* VPd₁₄Ag (space group P4/mmm, tetragonal): r²SCAN μ0M 0.028 T, spin polarization at the Fermi level -42 %
* La₂MgAg (space group P4/mmm, tetragonal): r²SCAN μ0M 0.055 T, spin polarization at the Fermi level 17 %
* Ga2CrPuO8 (space group Cmmm): r2SCAN+U μ0M 0.36 T
* Ta2FeCo9 (space group P4/mmm): r²SCAN μ0M 1.03 T, spin polarization at the Fermi level -76 %
* AcAlPuO6 (space group P312): r²SCAN μ0M 0.18 T
* Sr₂CrMoO₆ (space group P2₁/c, monoclinic): r2SCAN+U μ0M 0.19 T
* Ba₇Ru₄O₁₅Cl₂ (space group R3̄m, rhombohedral): r²SCAN μ0M 0.046 T, spin polarization at the Fermi level 100 %
* Ni₈Sb (space group I4/mmm, tetragonal): r²SCAN μ0M 0.43 T, spin polarization at the Fermi level -63 %